Computed values

compound  symmetry  system  method  remark  Ni–N nearest-neighbour bond length for charge +2 [Å]  Ni off-site displacement, q = +2 [Å]
Al7BN8  Cm, monoclinic  Ni incorporated on the Al sublattice, atomically ordered alloy, substitution at the 4b Wyckoff site, 4 neighbouring N atoms, average site–N distance 1.90 Å  DFT-r2SCAN  this charge state isn't settled  1.86  0.22